formula & symmetry & system & theory & calculated Eg^dir [eV] \\
\hline
CsPo & Pbam, orthorhombic & +1% isotropic strain within the (001) plane & DD-r²SCANH & 1.716 \\
CClN & I4mm, tetragonal & at 6 GPa & HSE06+D3 & 5.660 \\
SiS & C2/m, monoclinic & - & DFT-HSE06 & 1.229 \\
Cd4SeTe3 & P3m1 & - & TASK & 1.597 \\